DFT (r2SCAN) gives CaBaSi (space group P4/nmm) an elastic constant (C11) of 63.4 GPa, an elastic constant (C12) of 5.8 GPa, an elastic constant (C13) of 23.7 GPa, an elastic constant (C33) of 57.8 GPa, an elastic constant (C44) of 12.9 GPa and an elastic constant (C66) of 24.2 GPa.

DFT (r2SCAN) gives InAgZr4 (space group Cmmm) an elastic constant (C11) of 108 GPa, an elastic constant (C12) of 92.7 GPa, an elastic constant (C13) of 73.6 GPa, an elastic constant (C22) of 128 GPa, an elastic constant (C23) of 93.0 GPa and an elastic constant (C33) of 109 GPa.

DFT (r2SCAN) gives Zn5Pt2Sc4 (space group P2/m) an elastic constant (C46) of -5.6 GPa.

DFT (r2SCAN) gives Mn8Ge2B3 (space group Pmmn) an elastic constant (C11) of 239 GPa, an elastic constant (C12) of 58.2 GPa, an elastic constant (C13) of 79.3 GPa, an elastic constant (C22) of 251 GPa, an elastic constant (C23) of 58.8 GPa and an elastic constant (C33) of 234 GPa.

DFT (r2SCAN) gives ZrCuTlS3 (space group Cmcm) an elastic constant (C44) of 11.4 GPa, an elastic constant (C55) of 35.6 GPa and an elastic constant (C66) of 22.3 GPa.

r²SCAN+U predicts that FeCd2GeO4 (space group P1) has an elastic constant (C24) of 1.4 GPa, an elastic constant (C25) of -0.9 GPa, an elastic constant (C26) of 8.6 GPa, an elastic constant (C34) of 7.1 GPa, an elastic constant (C35) of -9.4 GPa and an elastic constant (C36) of 10.0 GPa.

DFT (r2SCAN) gives W4Nb2Ta3 (space group C2/m) an elastic constant (C44) of 59.7 GPa, an elastic constant (C55) of 97.1 GPa, an elastic constant (C66) of 67.5 GPa, an elastic constant (C15) of 0.1 GPa, an elastic constant (C25) of 4.3 GPa and an elastic constant (C35) of 0.2 GPa.

r²SCAN+rVV10 gives SnCdSbAs (space group Cc) an elastic constant (C11) of 84.8 GPa, an elastic constant (C12) of 26.1 GPa, an elastic constant (C13) of 41.3 GPa, an elastic constant (C22) of 84.8 GPa, an elastic constant (C23) of 41.3 GPa and an elastic constant (C33) of 68.4 GPa.

DFT (r2SCAN) gives RhCoNb2 (space group P4/mmm) an elastic constant (C11) of 274 GPa, an elastic constant (C12) of 129 GPa, an elastic constant (C13) of 190 GPa, an elastic constant (C33) of 304 GPa, an elastic constant (C44) of 96.5 GPa and an elastic constant (C66) of 34.2 GPa.

DFT (r2SCAN) predicts that CaAsP (space group C2) has an elastic constant (C46) of -5.3 GPa.

r²SCAN+rVV10 gives KBiP2Se6 (space group P21) an elastic constant (C11) of 39.3 GPa, an elastic constant (C12) of 13.4 GPa, an elastic constant (C13) of 15.1 GPa, an elastic constant (C22) of 31.5 GPa, an elastic constant (C23) of 17.1 GPa and an elastic constant (C33) of 30.9 GPa.

DFT (r2SCAN) predicts that CrMoW (space group P3m1) has an elastic constant (C11) of 434 GPa, an elastic constant (C12) of 174 GPa, an elastic constant (C13) of 191 GPa, an elastic constant (C33) of 424 GPa, an elastic constant (C44) of 151 GPa and an elastic constant (C14) of -26.9 GPa.

DFT (r2SCAN) predicts that Ir3Ru3V2 (space group P-6m2) has an elastic constant (C11) of 560 GPa, an elastic constant (C12) of 202 GPa, an elastic constant (C13) of 197 GPa, an elastic constant (C33) of 612 GPa and an elastic constant (C44) of 156 GPa.

r²SCAN+U+rVV10 gives V3Tl5Cl12 (space group P-62m) an elastic constant (C11) of 39.0 GPa, an elastic constant (C12) of 28.0 GPa, an elastic constant (C13) of 18.3 GPa, an elastic constant (C33) of 53.3 GPa and an elastic constant (C44) of 14.4 GPa.

DFT (r2SCAN) gives MgAg4Sn (space group C2/m) an elastic constant (C44) of 37.4 GPa, an elastic constant (C55) of 23.3 GPa, an elastic constant (C66) of 38.8 GPa, an elastic constant (C15) of 13.7 GPa, an elastic constant (C25) of -5.8 GPa and an elastic constant (C35) of -7.8 GPa.

DFT (r2SCAN) gives Ga4Pt3NiY2 (space group P-4m2) an elastic constant (C11) of 135 GPa, an elastic constant (C12) of 133 GPa, an elastic constant (C13) of 127 GPa, an elastic constant (C33) of 185 GPa, an elastic constant (C44) of 46.6 GPa and an elastic constant (C66) of 37.0 GPa.

DFT (r2SCAN) gives BeHfSi (space group P63/mmc) an elastic constant (C11) of 328 GPa, an elastic constant (C12) of 76.0 GPa, an elastic constant (C13) of 79.2 GPa, an elastic constant (C33) of 261 GPa and an elastic constant (C44) of 143 GPa.

DFT (r2SCAN) predicts that Mn6N (space group C2/m) has an elastic constant (C11) of 171 GPa, an elastic constant (C12) of 50.0 GPa, an elastic constant (C13) of 29.9 GPa, an elastic constant (C22) of 184 GPa, an elastic constant (C23) of 35.3 GPa and an elastic constant (C33) of 188 GPa.

r²SCAN+rVV10 gives alpha-ZrI2 (space group P21/m) an elastic constant (C11) of 89.0 GPa, an elastic constant (C12) of 13.3 GPa, an elastic constant (C13) of 7.6 GPa, an elastic constant (C22) of 94.0 GPa, an elastic constant (C23) of 9.8 GPa and an elastic constant (C33) of 30.6 GPa.

DFT (r2SCAN) predicts that AuCuSeS3 (space group P21/m) has an elastic constant (C44) of 29.0 GPa, an elastic constant (C55) of 28.2 GPa, an elastic constant (C66) of 27.2 GPa, an elastic constant (C15) of 2.9 GPa, an elastic constant (C25) of 2.8 GPa and an elastic constant (C35) of 19.9 GPa.

DFT (r2SCAN) predicts that Ti9ScN9 (space group P-1) has an elastic constant (C45) of -2.7 GPa, an elastic constant (C46) of -10.4 GPa and an elastic constant (C56) of -3.7 GPa.

DFT (r2SCAN) gives Mg4Sr3Ba2 (space group P-3m1) an elastic constant (C11) of 34.4 GPa, an elastic constant (C12) of 11.9 GPa, an elastic constant (C13) of 6.1 GPa, an elastic constant (C33) of 32.7 GPa, an elastic constant (C44) of 6.1 GPa and an elastic constant (C14) of 4.8 GPa.

DFT (r2SCAN) gives In5Au2Y4 (space group P2/m) an elastic constant (C11) of 121 GPa, an elastic constant (C12) of 41.9 GPa, an elastic constant (C13) of 54.5 GPa, an elastic constant (C22) of 77.5 GPa, an elastic constant (C23) of 59.5 GPa and an elastic constant (C33) of 122 GPa.

DFT (r2SCAN) gives SrSi2O5 (space group Cmce) an elastic constant (C11) of 416 GPa, an elastic constant (C12) of 103 GPa, an elastic constant (C13) of 39.0 GPa, an elastic constant (C22) of 360 GPa, an elastic constant (C23) of 39.7 GPa and an elastic constant (C33) of 195 GPa.

DFT (r2SCAN) predicts that Al2BaGeO6 (space group C2/c) has an elastic constant (C46) of 4.9 GPa.

DFT (r2SCAN) predicts that Rh6CaSi3As (space group P-6m2) has an elastic constant (C11) of 311 GPa, an elastic constant (C12) of 130 GPa, an elastic constant (C13) of 159 GPa, an elastic constant (C33) of 284 GPa and an elastic constant (C44) of 99.7 GPa.

DFT (r2SCAN) predicts that AgZr2TeO8 (space group C2/m) has an elastic constant (C46) of 0.7 GPa.

DFT (r2SCAN) predicts that BaBON (space group P21/c) has an elastic constant (C46) of -6.1 GPa.

DFT (r2SCAN) gives Pt2Mg3Si4 (space group C2/m) an elastic constant (C44) of 28.6 GPa, an elastic constant (C55) of 58.4 GPa, an elastic constant (C66) of 45.5 GPa, an elastic constant (C15) of -30.2 GPa, an elastic constant (C25) of -28.0 GPa and an elastic constant (C35) of -36.5 GPa.

DFT (r2SCAN) gives BaZnInGa2 (space group Imm2) an elastic constant (C44) of 40.4 GPa, an elastic constant (C55) of 38.8 GPa and an elastic constant (C66) of 33.5 GPa.

DFT (r2SCAN) gives GaAlS3 (space group Cc) an elastic constant (C11) of 58.1 GPa, an elastic constant (C12) of 18.6 GPa, an elastic constant (C13) of 17.4 GPa, an elastic constant (C22) of 61.5 GPa, an elastic constant (C23) of 22.9 GPa and an elastic constant (C33) of 109 GPa.

DFT (r2SCAN) gives ZrOSe (space group P213) an elastic constant (C11) of 198 GPa, an elastic constant (C12) of 101 GPa and an elastic constant (C44) of 59.8 GPa.